Simulation summary

rhombohedral KMg2Cd2Sb3 in R-3m, #166 by DFT (PBEsol) => bulk modulus 30 GPa
trigonal HgMn3Se3Te in P3m1, #156 by DFT (PBEsol) (remark: not the ground state) => volume 26.8 Å³/atom
Heusler TiCu2Al by SCAN => density of states within about 0.2 eV of the Fermi level 0.396 states/eV per atom, mean Fermi velocity 5.388 10⁵ m/s
WCo4Al3 in I4/mmm, on the lattice of WRu4Al3 by hybrid DFT (HSE06) => net magnetic moment 0.57 μB/atom
Mg3CdSSeTe2 in Cm by optB88-vdW => calculated smallest direct gap 1.524 eV
2H-SiC in P63mc, +1.2% shear strain between [11-20] and [1-100] by GFN1-xTB (tight binding) => lowest optical phonon at the zone centre (negative if imaginary) 232.6 cm⁻¹
TaIr in Cmcm by r²SCAN+rVV10 => calculated band gap 0.00 eV
tetragonal CoIr2NiSi2 in I-4, #82 by DFT (r2SCAN) => formation energy -0.39 eV/atom
trigonal CsRb2At3 in P-3m1, #164 by DFT (PBEsol) => volume 54.4 Å³/atom
rhombohedral Ag3AuSe2 in R32, #155, -1% uniaxial strain along [11-20] by PET-MAD-S 1.6 (machine-learned potential) (remark: without LO-TO splitting) => highest zone-center phonon frequency 201 cm-1
trigonal KNaPH in P3m1, #156 by DFT (LDA) => calculated smallest direct gap 1.615 eV
tetragonal RbAuC2 in P4/mmm, #123 by DFT (LDA) => volume 24.3 Å³/atom
monoclinic Hg2Ag3 in C2/m, #12 by DFT (LDA) => density of states within about 0.2 eV of the Fermi level 0.264 states/eV per atom
tetragonal Hf5Ag in P4/mmm, #123 by TM => density of states within about 0.2 eV of the Fermi level 1.032 states/eV per atom
orthorhombic Sr3PdAs4 in Immm, #71, -1.2% biaxial strain in the (001) plane by DFT (PBEsol) => lowest optical phonon at the zone centre (negative if imaginary) 55.02 cm⁻¹
tetragonal Hf3Te2 in I4/mmm, #139, +1.5% uniaxial strain along [100] by SCAN+rVV10 => volume 24.7 Å³/atom
monoclinic FeNi2Te4 in C2/m, #12 by DFT (LDA) => density of states within about 0.2 eV of the Fermi level 0.824 states/eV per atom
Ta2Se3 in P21/m, +1.2% biaxial strain in the (100) plane by DFT (PBEsol) (remark: without LO-TO splitting) => highest zone-center phonon frequency 279 cm-1
trigonal LaZrCo2Si2 in P-3m1, #164 by DFT (PBEsol) => volume 17.2 Å³/atom
monoclinic Pd4AuSn in C2/m, #12, -1.5% uniaxial strain along [001] by DFT (PBEsol) => lowest optical phonon at the zone centre (negative if imaginary) 96.34 cm⁻¹
SrMgO4 in C2 by DFT (r2SCAN) => static dielectric constant 8.5
rhombohedral TiNiSi4 in R-3m, #166 by PET-OMat-S (machine-learned potential) => shear modulus (Hill average) 64.20 GPa, Young's modulus (Hill average) 163.8 GPa, elastic constant C11 188.0 GPa, elastic constant C12 94.92 GPa, elastic constant C13 72.79 GPa, elastic constant C33 238.9 GPa
Sc4Ir2Au in R-3m by DFT (PBEsol) => volume 18.8 Å³/atom
hexagonal YIr in P63/mmc, #194 by hybrid DFT (HSE06) (remark: doubtful: it relaxed to a cell whose proportions differ from the given one's by over 8%) => density of states within about 0.2 eV of the Fermi level 0.432 states/eV per atom, mean Fermi velocity 3.636 10⁵ m/s, shear modulus (Hill average) 37.06 GPa, Young's modulus (Hill average) 100.4 GPa, elastic constant C11 149.6 GPa, elastic constant C12 72.80 GPa